{"formula": "Ir6Rh6Ti3Al", "sg": "Fmm2", "xc": "vdW-DF3-opt1", "remark": "doubtful: it includes the strain energy of another functional's geometry", "formation energy per atom [eV per atom]": -0.6}